Computed values

A surface Ta atom (bonded to 10 Ta, and to Ru of the adsorbate; 0.1 Å above the adsorbate-free surface's top heavy atom; one of 2 alike) beside the adsorbed product of the step RuCp2 → Ru(C5H5)* + C5H5* on pristine Ta(110) (at a coverage of 0.81/nm²) was studied in r2SCAN+rVV10 (remark: the product may have lower forms), where its shortest Ta–Ta bond length equals 2.81 Å, its d_max(Ta–Ta) equals 3.39 Å and its Ta–Ru bond length to the adsorbate equals 2.77 Å.